| compound | symmetry | case | theory | remark | result |
|---|---|---|---|---|---|
| ordered Sb₂S₁.₅Se₁.₅ | Pmc2₁ | - | PBE+D3(BJ) | - | lattice constant a 3.915 Å; lattice constant b 11.12 Å; lattice constant c 11.33 Å; density 5.525 g/cm³; mean distance to the nearest neighbour 2.622 Å; mean spacing of the layers 5.664 Å |
| GeSSe | Cc | Ga atom occupying a Ge lattice site (Ga(Ge)), dopant: Ga, 25% | PBE+D3 | - | net spin moment of the cell 0.917 μB; largest spin moment on one atom 0.364 μB |
| ordered WS₁.₅Se₀.₅ | Cm | - | PET-OMat-S+D3(BJ) (machine-learned potential) | - | volume 18.2 Å³/atom |
| C54 TiSi₂(010) surface | Fddd | 8.1 Å thick layer | LDA | - | mean distance to the nearest neighbour 2.479 Å; distance between the film's outermost nuclei 7.040 Å; shortest distance between two atoms 2.469 Å |
| CoTiZrSi₂ | I-4m2 | Ta atom occupying a Ti lattice site (Ta(Ti)), dopant: Ta, 20% | PBE | - | density of states within about 0.4 eV of the Fermi level 0.817 states/eV per atom; spin polarisation near the Fermi level 19.35 %; net spin moment of the cell 6.285 μB; largest spin moment on one atom 0.818 μB |
| PbSi4C5 | R3m | neutral Pb interstitial, 30-atom cell | PBE | - | largest shift of a host atom 1.540 Å |
| AlGaAsSb(11-20) surface | P3m1 | 8.5 Å thick layer | LDA | doubtful: it includes the strain energy of another functional's geometry | surface energy 0.57 J/m2 |
| GaInSeTe | P-6m2 | neutral vacant Se site (Vac(Se)), cell size N_atoms = 32 | PBE+D3(BJ) | - | mean outward shift of the defect site's first shell of neighbours 0.797 Å; largest shift of a host atom 0.821 Å |
| GaInPSb | P3m1 | Ge atom occupying an In lattice site (Ge(In)), sublattice concentration 1/9 | PBEsol | - | lattice constant a 4.208 Å; lattice constant c 6.996 Å; mean distance from the doped site to its 4 nearest neighbours 2.548 Å; change in volume per atom -0.595 % |
| WSnTe4 | Imma | - | PBEsol | - | density of states within about 0.4 eV of the Fermi level 0.537 states/eV per atom; shear modulus (Hill average) 14.29 GPa; Young's modulus (Hill average) 35.19 GPa; Poisson's ratio (Hill average) 0.231; longitudinal speed of sound in a polycrystal 2.373 km/s; transverse speed of sound in a polycrystal 1.404 km/s |
| ZrSc | P3m1 | neutral Zr on the Sc site (Zr(Sc)) (site 3 of 5), cell size N_atoms = 40 | PBE | - | density of states within about 0.4 eV of the Fermi level 1.369 states/eV per atom |
| Ni₂Pt₃Co | P4/mmm | - | EAM (force field) | - | shear modulus (Hill average) 59.73 GPa; Young's modulus (Hill average) 164.3 GPa; elastic constant C11 315.0 GPa; elastic constant C12 158.1 GPa; elastic constant C13 200.0 GPa; elastic constant C33 244.0 GPa |
| w-AlN | - | neutral vacant Al site (Vac(Al)), cell size N_atoms = 36 | LDA | - | largest spin moment on one atom 0.606 μB |
| PbSiGe2 | R3m | (11-20) surface, 8.5 Å film | PBE | - | mean distance to the nearest neighbour 2.515 Å; distance between the film's outermost nuclei 7.699 Å; shortest distance between two atoms 2.419 Å |
| Zn4TeSe3 | P-43m | - | MACE-MPA-0 (machine-learned potential) | - | volume 25.3 Å³/atom |
| MoSe₂ | - | 2D sheet | HSE06 | - | theoretical band gap 1.91 eV |
| SnSi₂(100) surface | I4₁/amd | 8.2 Å layer with hydrogen surface passivation | RPBE | - | theoretical band gap 0.82 eV |
| AlInAsSb | P3m1 | Sn atom occupying an In lattice site (Sn(In)), sublattice concentration 1/9 | PBEsol | - | lattice constant a 4.335 Å; lattice constant c 7.071 Å; mean distance from the doped site to its 4 nearest neighbours 2.734 Å; change in volume per atom 0.555 % |
| LaFeSi | P4/nmm | - | r²SCAN | doubtful: it includes the strain energy of another functional's geometry | energy of formation -0.42 eV/atom |
| Si₂CGe(100) surface | Pmn2₁ | 5.1 Å thick layer | PBEsol | - | work function 4.87 eV |
| NbBaSbO₆ | P312 | - | WC | - | theoretical band gap 2.38 eV |
| L12 PtFe₃ | - | neutral vacant Fe site (Vac(Fe)), cell size N_atoms = 32 | PBEsol | - | density of states within about 0.4 eV of the Fermi level 1.091 states/eV per atom; spin polarisation near the Fermi level -43.79 %; largest spin moment on one atom 2.795 μB |
| TaN | P6₃/mmc | - | PBE | - | density of states within about 0.4 eV of the Fermi level 0.159 states/eV per atom |
| Sn₂PbO₃ | Pmmn | - | LDA | - | volume 17.4 Å³/atom |